LDA run on NiAu2In in I4/mmm, (100) surface, 6.1 Å film (remark: doubtful: it includes the strain energy of another functional's geometry) finished: surface energy = 1.60 J/m2